a dielectric-dependent hybrid + spin-orbit coupling predicts that a β-Al0.25Ga1.75O3/β-Al0.75In0.25GaO3 heterostructure on a (−201) β-Ga2O3 substrate has a CBO (second layer − the first layer) of 0.373 eV, a computed bandgap of the first layer of 5.25 eV and a computed bandgap of the second layer of 5.53 eV.
HSE06 + spin-orbit coupling gives Zn0.125Cd0.875Te/Hg0.5625Mg0.4375Te on Zn0.25Cd0.75Te(001) a CBO (second layer − the first layer) of -0.323 eV, a VBO (first layer − the second layer) of 0.00179 eV, a computed bandgap of the first layer of 1.30 eV and a computed bandgap of the second layer of 0.982 eV.
HSE06 + spin-orbit coupling predicts that a GaAs0.5625Sb0.4375/AlAs0.5625Sb0.4375 heterostructure on a (001) AlAs0.5625Sb0.4375 substrate has a CBO (second layer − the first layer) of 0.376 eV, a VBO (first layer − the second layer) of 0.485 eV, a computed bandgap of the first layer of 0.693 eV and a computed bandgap of the second layer of 1.55 eV.
HSE06 + spin-orbit coupling gives an Al0.1875Ga0.8125N/In0.125Al0.75Ga0.125N heterostructure on a (0001) Al0.1875Ga0.8125N substrate a CBO (second layer − the first layer) of 0.278 eV, a computed bandgap of the first layer of 3.60 eV and a computed bandgap of the second layer of 4.10 eV.